First-principles data

[r²SCAN with a full core hole] a-InZnO (In:Zn = 5:1), O atom (neighbours Zn at 2.03 Å (which has 5 O), In at 2.20 Å (5 O), In at 2.23 Å (5 O), In at 2.32 Å (6 O)), melt-quench model no. 4, without defects, 1 eV smearing, energy calibration from the experimental ZnO peak position (remark: such values missed their lab check; a learned potential made the glass): onset of the O K-edge absorption (where the cross-section reaches 0.25 Mb) = 531.08 eV, centroid of the O K-edge absorption (over 528 to 548 eV) = 538.04 eV, peak energy of the O K-edge absorption (1st of 4 peaks) = 532.8 eV, peak energy of the O K-edge absorption (2nd of 4 peaks) = 535.9 eV, peak energy of the O K-edge absorption (3rd of 4 peaks) = 538.6 eV, peak energy of the O K-edge absorption (4th of 4 peaks) = 542.5 eV
[r²SCAN with a full core hole] amorphous oxide with a metal composition of In:Ga:Zn = 1:2:1, O atom (neighbours Ga at 1.82 Å (which has 4 O), Ga at 1.85 Å (4 O), In at 2.30 Å (4 O); 3.62 Å from the defect) at an O vacancy (charge 0; the missing O was bonded to 1 In and 3 Ga; nearest metals Ga at 1.4 Å, In at 2.0 Å, Ga at 2.3 Å, Ga at 2.6 Å and Ga at 3.5 Å), 1 eV broadening, energies calibrated against the measured ZnO peak (remark: such values missed their lab check; a learned potential made the glass): onset of the O K-edge absorption (where the cross-section reaches 0.25 Mb) = 531.88 eV, centroid of the O K-edge absorption (over 528 to 548 eV) = 538.64 eV, peak energy of the O K-edge absorption (1st of 3 peaks) = 533.2 eV, peak energy of the O K-edge absorption (2nd of 3 peaks) = 536.4 eV, peak energy of the O K-edge absorption (3rd of 3 peaks) = 539.4 eV
[r²SCAN with a full core hole] amorphous Ga-Zn oxide (Ga:Zn = 1:5), O atom (of a hydroxyl; neighbours Zn at 1.98 Å (which has 4 O), Zn at 2.02 Å (4 O), Zn at 2.03 Å (4 O); H at 1.008 Å; 1.01 Å from the defect) at interstitial H (charge +1; as a hydroxyl; nearest metals Zn at 2.4 Å, Zn at 2.5 Å, Zn at 2.5 Å, Zn at 2.6 Å and Zn at 2.6 Å), 1 eV broadening, energy scale calibrated to ZnO's measured peak (remark: such values missed their lab check; a learned potential made the glass): onset of the O K-edge absorption (where the cross-section reaches 0.25 Mb) = 533.63 eV, centroid of the O K-edge absorption (over 528 to 548 eV) = 539.77 eV, peak energy of the O K-edge absorption (1st of 2 peaks) = 536.3 eV, peak energy of the O K-edge absorption (2nd of 2 peaks) = 539.3 eV
[r²SCAN with a full core hole] a-InZnO (In:Zn = 1:3), O atom (neighbours Zn at 1.92 Å (which has 4 O), Zn at 1.94 Å (5 O), In at 2.12 Å (5 O), In at 2.23 Å (6 O)), melt-quench model no. 7, without defects, 1 eV smearing, energy calibration from the experimental ZnO peak position (remark: such values missed their lab check; a learned potential made the glass): onset of the O K-edge absorption (where the cross-section reaches 0.25 Mb) = 532.11 eV, centroid of the O K-edge absorption (over 528 to 548 eV) = 538.72 eV, peak energy of the O K-edge absorption (1st of 2 peaks) = 534.7 eV, peak energy of the O K-edge absorption (2nd of 2 peaks) = 537.8 eV
[r²SCAN with half a core hole] a-GaZnO (Ga:Zn = 5:1), O atom (neighbours Ga at 1.89 Å (which has 4 O), Ga at 1.93 Å (4 O), Ga at 2.07 Å (4 O); 3.15 Å from the defect) at an O vacancy (charge +2; the missing O was bonded to 2 Ga and 2 Zn; nearest metals Ga at 2.2 Å, Ga at 2.4 Å, Zn at 2.5 Å, Zn at 2.8 Å and Ga at 3.4 Å), 1 eV broadening, energies calibrated against the measured ZnO peak (remark: such values missed their lab check; a learned potential made the glass): onset of the O K-edge absorption (where the cross-section reaches 0.25 Mb) = 532.39 eV, centroid of the O K-edge absorption (over 528 to 548 eV) = 538.61 eV, peak energy of the O K-edge absorption (1st of 2 peaks) = 534.8 eV, peak energy of the O K-edge absorption (2nd of 2 peaks) = 538.7 eV
[LAK with a full core hole on r²SCAN geometries] amorphous oxide with a metal composition of In:Ga:Zn = 1:1:4, O atom (neighbours Zn at 2.00 Å (which has 4 O), Zn at 2.02 Å (4 O), In at 2.21 Å (5 O), In at 2.34 Å (6 O)), melt-quench model no. 5, without defects, 1 eV smearing, energy calibration from the experimental ZnO peak position (remark: such values missed their lab check; a learned potential made the glass): onset of the O K-edge absorption (where the cross-section reaches 0.25 Mb) = 531.54 eV, centroid of the O K-edge absorption (over 528 to 548 eV) = 538.02 eV, peak energy of the O K-edge absorption (1st of 2 peaks) = 533.0 eV, peak energy of the O K-edge absorption (2nd of 2 peaks) = 536.5 eV
[r²SCAN with half a core hole] a-InZnO (In:Zn = 1:5), O atom (neighbours Zn at 1.86 Å (which has 4 O), Zn at 1.90 Å (4 O), Zn at 1.91 Å (5 O)), no defects, quench no. 6, restructured to lower energy, spectral broadening 1 eV, energy calibration based on the experimental peak position of ZnO (remark: such values missed their lab check; a learned potential made the glass): onset of the O K-edge absorption (where the cross-section reaches 0.25 Mb) = 531.40 eV, centroid of the O K-edge absorption (over 528 to 548 eV) = 538.91 eV, peak energy of the O K-edge absorption (1st of 4 peaks) = 534.1 eV, peak energy of the O K-edge absorption (2nd of 4 peaks) = 536.3 eV, peak energy of the O K-edge absorption (3rd of 4 peaks) = 537.8 eV, peak energy of the O K-edge absorption (4th of 4 peaks) = 546.5 eV
[LAK with a full core hole on r²SCAN geometries] a-InGaO (In:Ga = 1:5), O atom (of a hydroxyl; neighbours Ga at 1.88 Å (which has 4 O), In at 2.14 Å (6 O); H at 0.973 Å; 0.97 Å from the defect) at interstitial H (charge +1; as a hydroxyl; nearest metals Ga at 2.4 Å, Ga at 2.6 Å, In at 2.7 Å, Ga at 2.9 Å and Ga at 3.6 Å), 1 eV broadening, energies calibrated against the measured ZnO peak (remark: such values missed their lab check; a learned potential made the glass): onset of the O K-edge absorption (where the cross-section reaches 0.25 Mb) = 534.23 eV, centroid of the O K-edge absorption (over 528 to 548 eV) = 539.47 eV, peak energy of the O K-edge absorption (1st of 2 peaks) = 536.2 eV, peak energy of the O K-edge absorption (2nd of 2 peaks) = 539.5 eV
[r²SCAN with half a core hole] amorphous In-Ga-Zn oxide (In:Ga:Zn = 4:2:3), O atom (of a hydroxyl; neighbours In at 2.17 Å (which has 5 O), In at 2.32 Å (6 O), In at 2.34 Å (6 O); H at 0.974 Å; 0.97 Å from the defect) at interstitial H (charge +1; as a hydroxyl; nearest metals Zn at 2.4 Å, In at 2.4 Å, In at 2.7 Å, In at 2.8 Å and In at 3.0 Å), 1 eV broadening, energy scale calibrated to ZnO's measured peak (remark: such values missed their lab check; a learned potential made the glass): onset of the O K-edge absorption (where the cross-section reaches 0.25 Mb) = 533.20 eV, centroid of the O K-edge absorption (over 528 to 548 eV) = 540.14 eV, peak energy of the O K-edge absorption (1st of 4 peaks) = 534.8 eV, peak energy of the O K-edge absorption (2nd of 4 peaks) = 539.5 eV, peak energy of the O K-edge absorption (3rd of 4 peaks) = 541.7 eV, peak energy of the O K-edge absorption (4th of 4 peaks) = 546.3 eV
[r²SCAN with half a core hole] amorphous oxide with a metal composition of In:Ga:Zn = 3:1:2, random O atom, without defects (remark: such values missed their lab check; a learned potential made the glass): onset of the O K-edge absorption (where the cross-section reaches 0.25 Mb, with 1 eV broadening, calibrated to ZnO's measured peak, mean over the 5 sites where it's bonded to 2 In and 1 Zn) = 531.10 eV, onset of the O K-edge absorption (where the cross-section reaches 0.25 Mb, with 1 eV broadening, calibrated to ZnO's measured peak, mean over the 4 sites where it's bonded to 2 In and 2 Zn) = 531.43 eV, onset of the O K-edge absorption (where the cross-section reaches 0.25 Mb, with 1 eV broadening, calibrated to ZnO's measured peak, mean over the 5 sites where it's bonded to 3 In) = 531.16 eV, onset of the O K-edge absorption (where the cross-section reaches 0.25 Mb, with 1 eV broadening, calibrated to ZnO's measured peak, mean over the 3 sites where it's bonded to 3 In and 1 Ga) = 531.39 eV, onset of the O K-edge absorption (where the cross-section reaches 0.25 Mb, with 1 eV broadening, calibrated to ZnO's measured peak, mean over the 11 sites where it's bonded to 3 In and 1 Zn) = 531.59 eV, onset of the O K-edge absorption (where the cross-section reaches 0.25 Mb, with 1 eV broadening, calibrated to ZnO's measured peak, mean over the 7 sites where it's bonded to 1 In, 1 Ga and 1 Zn) = 531.91 eV
[LAK with a full core hole on r²SCAN geometries] a-GaZnO (Ga:Zn = 2:1), O atom (neighbours Ga at 1.81 Å (which has 4 O), Zn at 1.93 Å (4 O), Zn at 2.01 Å (4 O)), melt-quench model no. 4, without defects, 1 eV smearing, energy calibration from the experimental ZnO peak position (remark: such values missed their lab check; a learned potential made the glass): onset of the O K-edge absorption (where the cross-section reaches 0.25 Mb) = 532.01 eV, centroid of the O K-edge absorption (over 528 to 548 eV) = 538.42 eV, peak energy of the O K-edge absorption (1st of 2 peaks) = 533.6 eV, peak energy of the O K-edge absorption (2nd of 2 peaks) = 537.7 eV
[LAK with a full core hole on r²SCAN geometries] amorphous In-Ga-Zn oxide (In:Ga:Zn = 1:4:1), O atom (neighbours Ga at 1.83 Å (which has 4 O), Ga at 1.87 Å (5 O), Ga at 1.97 Å (6 O)), defect-free, quenched sample 2, 1 eV broadening, energy scale calibrated to ZnO's measured peak (remark: such values missed their lab check; a learned potential made the glass): onset of the O K-edge absorption (where the cross-section reaches 0.25 Mb) = 532.87 eV, centroid of the O K-edge absorption (over 528 to 548 eV) = 539.06 eV, peak energy of the O K-edge absorption (1st of 4 peaks) = 534.4 eV, peak energy of the O K-edge absorption (2nd of 4 peaks) = 537.7 eV, peak energy of the O K-edge absorption (3rd of 4 peaks) = 540.4 eV, peak energy of the O K-edge absorption (4th of 4 peaks) = 544.5 eV
[r²SCAN with half a core hole] amorphous InGaZnO₄ generated with a cooling rate of 270 K/ps, O atom (neighbours Ga at 1.90 Å (which has 5 O), Ga at 2.04 Å (5 O), In at 2.12 Å (6 O), In at 2.30 Å (6 O)), melt-quench model no. 7, without defects, 1 eV smearing, energy calibration from the experimental ZnO peak position (remark: such values missed their lab check; a learned potential made the glass): onset of the O K-edge absorption (where the cross-section reaches 0.25 Mb) = 532.19 eV, centroid of the O K-edge absorption (over 528 to 548 eV) = 539.14 eV, peak energy of the O K-edge absorption (1st of 3 peaks) = 534.7 eV, peak energy of the O K-edge absorption (2nd of 3 peaks) = 537.5 eV, peak energy of the O K-edge absorption (3rd of 3 peaks) = 540.7 eV
[r²SCAN with a full core hole] amorphous oxide with a metal composition of In:Ga:Zn = 1:3:6, O atom (neighbours Zn at 1.97 Å (which has 4 O), Ga at 2.02 Å (5 O), Zn at 2.10 Å (5 O), In at 2.16 Å (6 O)), melt-quench model no. 5, without defects, 1 eV smearing, energy calibration from the experimental ZnO peak position (remark: such values missed their lab check; a learned potential made the glass): onset of the O K-edge absorption (where the cross-section reaches 0.25 Mb) = 531.72 eV, centroid of the O K-edge absorption (over 528 to 548 eV) = 538.67 eV, peak energy of the O K-edge absorption (1st of 2 peaks) = 534.5 eV, peak energy of the O K-edge absorption (2nd of 2 peaks) = 538.9 eV
[r²SCAN with a full core hole] amorphous In-Ga-Zn oxide (In:Ga:Zn = 2:1:1), O atom (neighbours In at 2.01 Å (which has 5 O), In at 2.12 Å (4 O), In at 2.15 Å (6 O); 3.02 Å from the defect) at an O vacancy (charge 0; the missing O was bonded to 3 In and 1 Ga; nearest metals In at 1.8 Å, Ga at 1.9 Å, In at 2.6 Å, In at 3.4 Å and In at 3.6 Å), 1 eV broadening, energy scale calibrated to ZnO's measured peak (remark: such values missed their lab check; a learned potential made the glass): onset of the O K-edge absorption (where the cross-section reaches 0.25 Mb) = 531.04 eV, centroid of the O K-edge absorption (over 528 to 548 eV) = 537.94 eV, peak energy of the O K-edge absorption (1st of 2 peaks) = 532.9 eV, peak energy of the O K-edge absorption (2nd of 2 peaks) = 538.5 eV
[r²SCAN with half a core hole] amorphous In-Zn oxide (In:Zn = 1:1), O atom (of those within 4 Å) whose 1s level changes most at an O vacancy (charge 0) (remark: such values missed their lab check; a learned potential made the glass; some sites may ionize in a larger cell; some sites aren't minima in HSE06; some sites include a lasting rearrangement of the glass): onset of the O K-edge absorption (where the cross-section reaches 0.25 Mb, with 1 eV broadening, calibrated to ZnO's measured peak, mean over 25 sites) = 531.20 eV, onset of the O K-edge absorption (where the cross-section reaches 0.25 Mb, with 1 eV broadening, calibrated to ZnO's measured peak, lowest of 25 sites) = 530.58 eV, onset of the O K-edge absorption (where the cross-section reaches 0.25 Mb, with 1 eV broadening, calibrated to ZnO's measured peak, highest of 25 sites) = 532.02 eV, scatter (1σ) of the onset of the O K-edge absorption (over 25 sites) = 0.39 eV, onset of the O K-edge absorption (where the cross-section reaches 0.25 Mb, with 1 eV broadening, calibrated to ZnO's measured peak, mean over the 10 sites where it's bonded to 2 In and 2 Zn) = 531.10 eV, onset of the O K-edge absorption (where the cross-section reaches 0.25 Mb, with 1 eV broadening, calibrated to ZnO's measured peak, mean over the 3 sites where it's bonded to 3 In and 1 Zn) = 531.41 eV
[r²SCAN with half a core hole] a-InZnO (In:Zn = 2:1), mean spectrum of 8 random O atoms, melt-quench model no. 8, without defects, 1 eV smearing, energy calibration from the experimental ZnO peak position (remark: such values missed their lab check; a learned potential made the glass): onset of the O K-edge absorption (where the cross-section reaches 0.25 Mb) = 531.42 eV, centroid of the O K-edge absorption (over 528 to 548 eV) = 538.51 eV, peak energy of the O K-edge absorption (1st of 2 peaks) = 533.5 eV, peak energy of the O K-edge absorption (2nd of 2 peaks) = 537.3 eV
[LAK with a full core hole on r²SCAN geometries] amorphous In-Ga oxide (In:Ga = 1:1), O atom (neighbours Ga at 1.91 Å (which has 4 O), Ga at 1.97 Å (5 O), In at 2.11 Å (5 O)), defect-free, quenched sample 7, 1 eV broadening, energy scale calibrated to ZnO's measured peak (remark: such values missed their lab check; a learned potential made the glass): onset of the O K-edge absorption (where the cross-section reaches 0.25 Mb) = 531.89 eV, centroid of the O K-edge absorption (over 528 to 548 eV) = 538.70 eV, peak energy of the O K-edge absorption (1st of 4 peaks) = 533.3 eV, peak energy of the O K-edge absorption (2nd of 4 peaks) = 538.6 eV, peak energy of the O K-edge absorption (3rd of 4 peaks) = 540.9 eV, peak energy of the O K-edge absorption (4th of 4 peaks) = 544.5 eV
[r²SCAN with a full core hole] a-GaZnO (Ga:Zn = 1:1), O atom (neighbours Ga at 1.85 Å (which has 4 O), Ga at 1.92 Å (4 O), Ga at 2.01 Å (5 O), Zn at 2.22 Å (4 O); 2.58 Å from the defect) at an O vacancy (charge +2; the missing O was bonded to 1 Ga and 3 Zn; nearest metals Ga at 2.1 Å, Zn at 2.2 Å, Zn at 2.2 Å, Zn at 2.2 Å and Ga at 3.0 Å), 1 eV broadening, energies calibrated against the measured ZnO peak (remark: such values missed their lab check; a learned potential made the glass; includes a lasting rearrangement of the glass): onset of the O K-edge absorption (where the cross-section reaches 0.25 Mb) = 533.18 eV, centroid of the O K-edge absorption (over 528 to 548 eV) = 538.91 eV, peak energy of the O K-edge absorption (1st of 3 peaks) = 535.1 eV, peak energy of the O K-edge absorption (2nd of 3 peaks) = 537.3 eV, peak energy of the O K-edge absorption (3rd of 3 peaks) = 538.8 eV
[r²SCAN with a full core hole] amorphous In-Ga-Zn oxide (In:Ga:Zn = 2:1:3), O atom (neighbours Ga at 1.89 Å (which has 5 O), Zn at 1.96 Å (4 O), Zn at 2.02 Å (4 O)), defect-free, quenched sample 1, 1 eV broadening, energy scale calibrated to ZnO's measured peak (remark: such values missed their lab check; a learned potential made the glass): onset of the O K-edge absorption (where the cross-section reaches 0.25 Mb) = 532.05 eV, centroid of the O K-edge absorption (over 528 to 548 eV) = 538.39 eV, peak energy of the O K-edge absorption (1st of 2 peaks) = 533.9 eV, peak energy of the O K-edge absorption (2nd of 2 peaks) = 544.2 eV
[r²SCAN with a full core hole] a-GaZnO (Ga:Zn = 1:2), O atom (neighbours Ga at 1.77 Å (which has 3 O), Zn at 1.98 Å (4 O), Zn at 2.04 Å (4 O); 3.35 Å from the defect) at an O vacancy (charge +2; the missing O was bonded to 1 Ga and 2 Zn; nearest metals Zn at 1.7 Å, Ga at 2.6 Å, Zn at 3.1 Å, Zn at 3.2 Å and Ga at 3.3 Å), 1 eV broadening, energies calibrated against the measured ZnO peak (remark: such values missed their lab check; a learned potential made the glass): onset of the O K-edge absorption (where the cross-section reaches 0.25 Mb) = 530.85 eV, centroid of the O K-edge absorption (over 528 to 548 eV) = 538.14 eV, peak energy of the O K-edge absorption (1st of 5 peaks) = 531.4 eV, peak energy of the O K-edge absorption (2nd of 5 peaks) = 533.3 eV, peak energy of the O K-edge absorption (3rd of 5 peaks) = 535.9 eV, peak energy of the O K-edge absorption (4th of 5 peaks) = 542.6 eV
[r²SCAN with half a core hole] a-InGaO (In:Ga = 2:1), O atom (of a hydroxyl; neighbours In at 2.17 Å (which has 6 O), In at 2.19 Å (6 O), In at 2.24 Å (6 O); H at 1.013 Å; 1.01 Å from the defect) at interstitial H (charge +1; as a hydroxyl; nearest metals In at 2.4 Å, In at 2.6 Å, In at 2.7 Å, In at 2.7 Å and Ga at 2.9 Å), 1 eV broadening, energies calibrated against the measured ZnO peak (remark: such values missed their lab check; a learned potential made the glass): onset of the O K-edge absorption (where the cross-section reaches 0.25 Mb) = 533.19 eV, centroid of the O K-edge absorption (over 528 to 548 eV) = 540.18 eV, peak energy of the O K-edge absorption (1st of 4 peaks) = 534.6 eV, peak energy of the O K-edge absorption (2nd of 4 peaks) = 538.2 eV, peak energy of the O K-edge absorption (3rd of 4 peaks) = 541.8 eV, peak energy of the O K-edge absorption (4th of 4 peaks) = 546.5 eV
[LAK with a full core hole on r²SCAN geometries] amorphous oxide with a metal composition of In:Ga:Zn = 2:3:1, O atom (of a hydroxyl; neighbours Ga at 1.91 Å (which has 4 O), In at 2.25 Å (5 O), Zn at 2.45 Å (5 O); H at 0.982 Å; 0.98 Å from the defect) at interstitial H (charge +1; as a hydroxyl; nearest metals Ga at 2.5 Å, In at 2.7 Å, In at 2.9 Å, Zn at 3.1 Å and Ga at 3.1 Å), 1 eV broadening, energies calibrated against the measured ZnO peak (remark: such values missed their lab check; a learned potential made the glass): onset of the O K-edge absorption (where the cross-section reaches 0.25 Mb) = 533.61 eV, centroid of the O K-edge absorption (over 528 to 548 eV) = 539.34 eV, peak energy of the O K-edge absorption (the only peak) = 538.3 eV
[r²SCAN with half a core hole] amorphous oxide with a metal composition of In:Ga:Zn = 3:1:1, O atom (neighbours Zn at 1.98 Å (which has 5 O), Zn at 2.08 Å (6 O), In at 2.14 Å (5 O), In at 2.18 Å (5 O)), melt-quench model no. 8, without defects, 1 eV smearing, energy calibration from the experimental ZnO peak position (remark: such values missed their lab check; a learned potential made the glass): onset of the O K-edge absorption (where the cross-section reaches 0.25 Mb) = 531.23 eV, centroid of the O K-edge absorption (over 528 to 548 eV) = 538.65 eV, peak energy of the O K-edge absorption (1st of 4 peaks) = 534.1 eV, peak energy of the O K-edge absorption (2nd of 4 peaks) = 536.7 eV, peak energy of the O K-edge absorption (3rd of 4 peaks) = 542.3 eV, peak energy of the O K-edge absorption (4th of 4 peaks) = 545.8 eV